Crystal  Symmetry  Case  Functional  Average DOS within approximately ±0.4 eV of the Fermi level [states/eV per atom]
FeV₁₁  No. 12  -  HSE  1.038
Mo₃Ta₅  No. 12  Ta-site Ti (site 3 of 3), sublattice concentration 1/15  BEEF-vdW  0.864